{"formula": "SnSi2Ge3", "sg": "P3m1", "case": "Al_{Sn}, on 1 of 4 sublattice sites", "xc": "PET-MAD-S 1.6 (machine-learned potential)", "substitution energy [eV]": -0.37}
{"formula": "PbInPtNa (110)", "sg": "F-43m", "case": "slab thickness = 9.7 Å", "xc": "LDA", "remark": "doubtful: it includes the strain energy of another functional's geometry", "specific surface energy [J m⁻²]": 0.34}
{"formula": "cubic Laves phase Co2Ti", "xc": "WC", "DOS within ~0.4 eV of E_F [states/eV per atom]": 1.388}
{"formula": "ordered ZnS0.5Te0.5", "sg": "P3m1", "xc": "WC", "calculated VBM–CBM gap [eV]": 0.40, "expt.": "ZnS0.5Te0.5 (alloy): band gap = 2.36 eV"}
{"formula": "CaZnC2O6", "sg": "R-3", "case": "Al substituting for C, 1 in 8", "xc": "MACE-MPA-0 (machine-learned potential)", "substitution energy [eV]": -0.76}
{"formula": "Nb2LiNaO6", "sg": "R3", "case": "Na_{Li}×, 40-atom supercell, referenced to the pure elements", "xc": "PET-OMat-S (machine-learned potential)", "formation enthalpy [eV]": 0.36}
{"formula": "NiCoSi2", "case": "(110)-oriented film, approximately 9 Å in thickness, {110}-oriented with respect to the parent tetragonal axes", "xc": "GGA-PBE", "calculated VBM–CBM gap [eV]": 0.00}
{"formula": "ordered In0.5Ga0.5Te", "sg": "P-6m2", "xc": "r2SCAN+rVV10", "calculated VBM–CBM gap [eV]": 0.55}
{"formula": "Bi2Te2Se", "sg": "R-3m", "case": "two-dimensional crystal, 1-layer", "xc": "PET-MAD-S 1.6+D3(BJ) (machine-learned potential)", "formation enthalpy [eV per atom]": -0.30}
{"formula": "BiSbTe3", "sg": "P2/m", "xc": "r2SCAN+D4", "hole effective mass (harmonic mean over directions) [m₀]": 0.131, "expt.": "BiSbTe3 (R-3m): hole mass = 0.14 m_e (single crystal, cyclotron mass, field normal to sample surface, p-type metallic sample, Shubnikov-de Haas oscillations)"}
{"formula": "NiTiGe2 (100)", "sg": "Pmn2_1", "case": "slab thickness = 3.9 Å", "xc": "GGA-PBEsol", "work function [eV]": 4.54}
{"formula": "Si2GeN4", "sg": "P1", "xc": "PW91", "remark": "doubtful: it includes the strain energy of another functional's geometry", "ΔH_mix relative to Ge3N4 (P31c) and Si3N4 (P31c) [meV atom⁻¹]": 6.382}
{"formula": "PtCs2H3F3 (110)", "sg": "Fmm2", "case": "slab thickness = 9.3 Å", "xc": "HSE", "electron affinity (EA) [eV]": 2.42}
{"formula": "TaNbS2Te2", "sg": "P-6m2", "case": "neutral Te-on-Nb antisite, 24-atom cell", "xc": "GGA-PBE", "DOS within ~0.4 eV of E_F [states/eV per atom]": 0.617}
{"formula": "PdTe2 (palladium ditelluride)", "sg": "Pa-3", "case": "(001) face, slab thickness = 16.7 Å", "xc": "PET-OMat-S (machine-learned potential)", "specific surface energy [J m⁻²]": 0.21}
{"formula": "Zn5Se3Te2", "sg": "Imm2", "case": "(100) surface, 4.1 Å film", "xc": "HSE06@PBE", "calculated minimum direct band gap [eV]": 3.320}